{"compound": "FeB-type LaSi", "space_group": "Pnma", "method": "revTPSS", "formation energy per atom [eV/atom]": -0.8, "observed": "formation enthalpy = -130 kJ/mol (298 K)"}
{"compound": "beta-iron monoselenide", "space_group": "P4/nmm, #129", "method": "r2SCANh", "formation energy per atom [eV/atom]": -0.5, "observed": "formation enthalpy = -69 kJ/mol (298 K)"}